Computed values

Crystal & Case & Functional & Remark & ²⁵Mg Fermi contact term a_iso [MHz] & Axial component b of the ²⁵Mg hyperfine tensor (A_∥ = A_iso + 2b) [MHz] \\
\hline
rock-salt magnesium oxide & B-vacancy pair (B_Mg–Vac_Mg), charge 0, spin 1/2, about Cs symmetry, nucleus: Mg with 6 O at 2.03 to 2.14 Å, 2.14 Å from the atom with the most spin, mean of 2 alike, the higher in isotropic coupling's size of 2 such & HSE & HSE06, which gave the structure, may spread the hole too far; the isotropic part lacks core polarization & 2.26 & -0.23 \\